First-principles data

Within DFT (PBEsol), a (10-13)-oriented surface of CoMoN2 (space group #194) (treated as non-magnetic) is found to have a surface energy of 2.02 J/m².
Within r2SCAN+rVV10, a (111)-oriented surface of MgAgIn3Bi4 (space group #215) is found to have a surface energy of 0.49 J/m².
Within r2SCAN meta-GGA, a (221)-oriented surface of CeCoB4 (space group #65) is found to have a surface energy of 2.04 J/m².
A (0001)-oriented surface of MgB12H9 (space group #164) was studied in r2SCAN meta-GGA, where its surface energy equals 0.70 J/m².
The (01-12) surface of Sm2Cr2Co15 (space group R-3m) was studied in r2SCAN meta-GGA, where its surface energy equals 1.83 J/m².
Within DFT (PBEsol), a (110)-oriented surface of half-Heusler MgCuSb is found to have a surface energy of 0.86 J/m².
Within r2SCAN meta-GGA, a (110)-oriented surface of Sr2CaSi2O7 (space group #113) is found to have a surface energy of 1.02 J/m².
The (21-30) surface of CaScCCl (space group P63mc) was studied in r2SCAN meta-GGA, where its surface energy equals 0.96 J/m².